DFT results

| Formula | Space group | System | Theory | Remark | Lowest eigenvalue of the saddle-point elastic dipole tensor relative to the orientation-averaged ground state (positive for lattice expansion) [eV] | Intermediate principal component of the activation elastic dipole, saddle point minus orientation-averaged ground state (positive if it expands the crystal) [eV] | Highest principal value of the activation elastic dipole tensor (saddle point minus orientation-averaged ground state, positive for expansion) [eV] |
|---|---|---|---|---|---|---|---|
| zinc-blende Si0.5Ge0.5 | - | migration of the tantalum interstitial, an ordered alloy, path: the lowest for long-range travel, charge +1 | r2SCAN | not checked against measurements | 4.2 | 4.7 | 14.0 |
| orthorhombic NiSi | No. 62 | vacancy-assisted diffusion of substitutional gold on nickel sites, path: the lowest for long-range travel along one line | PBEsol | a rival form or path lies close; not checked against measurements | 1.4 | 3.4 | 6.0 |
| o-HfO2 | No. 29 | migration of the manganese interstitial, path: the lowest for long-range travel along one line, charge +3 | PBEsol | depends on the cell's size; the supercell may bias an open shell's anisotropy; not checked against measurements | -8.1 | 4.6 | 32.2 |
| Si | - | vacancy-assisted diffusion of substitutional boron on silicon sites, path: the lowest for long-range travel, charge -1 | HSE06 | a rival form or path lies close; the same calculation in r2SCAN missed its lab check | -21.5 | -5.1 | 5.3 |
| C | No. 227 | migration of the manganese interstitial, path: the lowest for long-range travel, charge 0 | r2SCAN | a change of spin could lower the barrier; this method missed its lab check | -28.7 | 21.1 | 21.1 |
| GaN (gallium nitride) | - | vacancy-assisted diffusion of substitutional arsenic on nitrogen sites, path: the lowest for long-range travel, charge +1 | HSE06 | a rival form or path lies close; not checked against measurements | -2.5 | 1.7 | 17.3 |
| β-Si3N4 | P63/m | Ag migration by the interstitial mechanism, path: the lowest for long-range travel along one line, charge 0 | HSE06 | the supercell may bias an open shell's anisotropy; not checked against measurements | -0.6 | 0.3 | 0.3 |
| hexagonal close-packed Ti | - | vacancy-assisted diffusion of substitutional aluminum on titanium sites, path: the lowest for long-range travel within one plane | RPBE | a rival form or path lies close; the same calculation in PBEsol missed its lab check | -4.2 | -0.8 | 8.3 |
| MgO | Fm-3m | B migration by the interstitial mechanism, path: the lowest for long-range travel, charge +3 | PBEsol | not checked against measurements | -6.5 | 4.4 | 19.4 |
| cubic BAs | No. 216 | migration of the phosphorus interstitial, path: the lowest for long-range travel, charge -1 | r2SCAN | not checked against measurements | -11.7 | 0.5 | 15.1 |
| bixbyite In2O3 | Ia-3 | Si migration by the interstitial mechanism, path: the lowest for long-range travel, charge +4 | HSE06 | not checked against measurements | -18.7 | -1.8 | -0.3 |
| monoclinic ZrO2 | P21/c | N migration by the interstitial mechanism, path: the lowest for long-range travel within one plane, charge +3 | PBEsol | not checked against measurements | 0.8 | 5.7 | 14.3 |
| Au | Fm-3m | Ge migration by the vacancy mechanism, path: the lowest for long-range travel, on Au's site, paired with a vacancy of Au | r2SCAN | a rival form or path lies close; the same calculation in PBEsol missed its lab check | 0.7 | 0.8 | 4.8 |
| CaF2-type CoSi2 | - | vacancy-assisted diffusion of substitutional gallium on cobalt sites, path: the lowest for long-range travel | PBEsol | not checked against measurements | 4.2 | 9.8 | 11.1 |
| 4H-SiC | No. 186 | migration of the zirconium interstitial, path: the lowest for long-range travel within one plane, charge +4 | HSE06 | not checked against measurements | -12.1 | -2.3 | 11.2 |
| Ag | Fm-3m | O migration by the interstitial mechanism, path: the lowest for long-range travel | PBEsol | this method missed its lab check | -3.8 | 4.6 | 4.6 |
| θ-Al2O3 | - | vacancy-assisted diffusion of substitutional gallium on aluminum sites, path: the lowest for long-range travel along one line, charge -3 | r2SCAN | a rival form or path lies close; not checked against measurements | -5.4 | -4.0 | 6.5 |
| sinoite (Si2N2O) | - | migration of the lanthanum interstitial, path: the lowest for long-range travel along one line, charge +3 | PBEsol | not checked against measurements | -9.4 | -1.1 | 9.0 |
| wurtzite AlN | P63mc | Be migration by the vacancy mechanism, path: the lowest for long-range travel within one plane, on Al's site, paired with a vacancy of Al, charge -4 | HSE06 | the pair may not be bound; a rival form or path lies close; not checked against measurements | -10.9 | 4.9 | 5.5 |
| ZnO (zinc oxide) | - | migration of the silicon interstitial, path: the lowest for long-range travel within one plane, charge +4 | r2SCAN | a rival form or path lies close; not checked against measurements | 6.2 | 12.5 | 14.3 |
| β-Ga2O3 | No. 12 | migration of the hydrogen interstitial, path: the lowest for long-range travel along one line, charge +1 | HSE06 | not checked against measurements | -8.0 | -2.1 | 1.0 |
| Cu2O | Pn-3m | Sn migration by the interstitial mechanism, path: the lowest for long-range travel, charge +2 | HSE06 | a rival form or path lies close; not checked against measurements | -9.2 | -8.9 | -3.4 |
| Ge | - | migration of the aluminum interstitial, path: the lowest for long-range travel, charge +1 | PBEsol | the same calculation in r2SCAN missed its lab check | -1.4 | 4.9 | 4.9 |
| rock-salt TiN | Fm-3m | H migration by the interstitial mechanism, path: the lowest for long-range travel | PBEsol | a rival form or path lies close; not checked against measurements | -1.0 | 0.8 | 0.8 |